Calculated properties

Within vdW-DF3-opt2, Mg2PtSn (space group P4/mmm) is found to have a formation energy of -0.51 eV per atom.

Within DFT (LDA), orthorhombic bismuth selenide chloride (BiSeCl) (space group No. 59) is found to have a formation energy of -0.68 eV per atom.

Within DFT (PBEsol), trigonal Zr3S2Se3Te (space group No. 156) (remark: doubtful: it includes the strain energy of another functional's geometry) is found to have a formation energy of -1.33 eV per atom.

Within AM05, La3FeIn (space group P4mm) is found to have a formation energy of -0.17 eV per atom.

orthorhombic ordered In0.75Ga0.25P0.75Sb0.25 (space group No. 25) was studied in optB88-vdW (remark: doubtful: it includes the strain energy of another functional's geometry), where its formation energy equals -0.17 eV per atom.

K2Cu2SeS (space group C2/m) was studied in r2SCAN+D4, where its formation energy equals -0.81 eV per atom.

Within DFT (r2SCAN), monoclinic ordered TaTe1.25Se0.75 (space group No. 8) (remark: doubtful: it includes the strain energy of another functional's geometry) is found to have a formation energy of -0.57 eV per atom.

Within DFT (r2SCAN), cubic HfAuIn (space group No. 216) is found to have a formation energy of -0.51 eV per atom.

In experiments on SnS2 (P-3m1), the formation enthalpy is -167.4 kJ/mol (298 K). Within r2SCAN+rVV10, cubic tin(IV) sulfide (SnS2) (space group No. 205) is found to have a formation energy of -0.27 eV per atom.

tetragonal TiRuSi (space group No. 107) was studied in PET-OMat-S (machine-learned potential), where its formation energy equals -0.62 eV per atom.

TaTiC2 (space group P-6m2) was studied in SCAN, where its formation energy equals -0.11 eV per atom.

Within DFT (r2SCAN), orthorhombic ordered LaZn2Al0.5Ga1.5 (space group No. 21) is found to have a formation energy of -0.54 eV per atom.

Within vdW-DF3-opt2, orthorhombic TiIrRhPt (space group No. 47) is found to have a formation energy of -0.79 eV per atom.

TaNb2Ge6 (space group C222) was studied in PET-OMat-S (machine-learned potential), where its formation energy equals -0.31 eV per atom.

Experiment gives BaBr2 (Pnma) a formation enthalpy of -755.3 kJ/mol (298 K). Within DFT (r2SCAN), hexagonal barium dibromide is found to have a formation energy of -2.67 eV per atom.

Within DFT (r2SCAN), tetragonal YNi2GeP (space group No. 107) is found to have a formation energy of -0.93 eV per atom.